Simulation summary

r²SCAN gives a Zn atom (neighbours O at 1.90, 1.96, 1.96 and 2.01 Å; nearest metal Zn at 2.59 Å; 3.76 Å from the defect) at an O vacancy (charge +2; the missing O was bonded to 1 Ga and 2 Zn; nearest metals Ga at 2.4 Å, Zn at 2.7 Å, Zn at 2.7 Å, Zn at 2.7 Å and Zn at 2.8 Å) in a-Ga-Zn-O (cation ratio Ga:Zn = 1:5) (remark: not checked against measurements; a learned potential made the glass; without the cell's charged background, about 0.2 eV higher per unit of positive charge; with the core hole its sign may differ) an initial-state Zn 1s core-level binding energy shift relative to the Zn average in the defect-free film of 0.42 eV and a ΔEB(Zn 1s, initial state) with respect to the same site in the defect-free cell of 0.64 eV.